Calculated properties

Within DFT (r2SCAN), Ca_Cu at the (111) intrinsic stacking fault in cubic copper (Cu) (#225) (remark: not checked against measurements) is found to have a segregation energy at the site closest to the fault plane (negative = bound) of -0.081 eV.
Within HSE06 on r²SCAN geometries, Al substituting for Zn at the I2 intrinsic stacking fault on (0001) in hexagonal zinc oxide (ZnO) (#186) (defect charge of +1) (remark: not checked against measurements) is found to have a dopant segregation energy at the site closest to the fault plane, taken from the side of the polar fault with the lower dopant energy, negative values meaning segregation is favored of 0.129 eV and a minimum segregation energy over sites near the planar fault, for the side of the polar fault on which the defect has the lower energy, negative if bound to the fault of -0.008 eV.